Computed values

m-HfO2, palladium-on-hafnium substitution, charge +1, spin 1/2, about C1 symmetry, nucleus: Hf with 7 O at 2.03 to 2.33 Å, 2.33 Å from the atom with the most spin | HSE06 (remark: hardly checked against measurements for such a metal; the isotropic part lacks core polarization) | isotropic hyperfine coupling constant of ¹⁷⁷Hf: -12.5 MHz | dipolar ¹⁷⁷Hf hyperfine coupling constant T (A∥ = a_iso + 2T): -0.60 MHz